Calculated properties

We ran DFT (r2SCAN) on a F interstitial next to Ge incorporated on the In sublattice (F$_{\mathrm{i}}$–Ge$_{\mathrm{In}}$) in bixbyite indium oxide in Ia$\bar{3}$, no. 206 (charge state 0, at the In site with 6 O neighbors at 2.18 Å) (remark: such values missed their lab check, which had only other elements) and found that its initial-state In 3d binding-energy shift from the perfect crystal (one atom 2.0 Å from the defect's centre) is -0.03 eV, its initial-state In 3d binding-energy shift from the perfect crystal (one atom 2.4 Å from the defect's centre) is -0.07 eV, its initial-state In 3d binding-energy shift from the perfect crystal (one atom 3.5 Å from the defect's centre) is 0.13 eV, its initial-state In 3d binding-energy shift from the perfect crystal (one atom 4.3 Å from the defect's centre) is -0.14 eV and its initial-state In 3d binding-energy shift from the perfect crystal (one atom 5.6 Å from the defect's centre) is -0.23 eV.